Compound; Case; Method; Remark; Vertical trap level above E_V of Al0.25Ga0.75N, charge state +4 → +3 [eV]; E_relax after vertical transition (+4 → +3) [eV]; Vertical trap level above E_V of Al0.25Ga0.75N, charge state +3 → +4 [eV]; E_relax after vertical transition (+3 → +4) [eV]; ΔQ between the relaxed geometries of charge states +4 and +3 [amu^½ Å]
aluminum vacancy near the Al2O3/Al0.25Ga0.75N(0001) interface; d = 0.8 Å from interface 1 into Al0.25Ga0.75N, (0001) Ga-face of Al0.25Ga0.75N abutting Al2O3, NN: 3 N + 1 O; HSE; "one site in one model; the defect moves or rebonds away from this site; includes a wider rearrangement of the stack; not converged with the cell's size; this method missed its lab check"; 1.10; 0.83; -0.55; 0.82; 2.2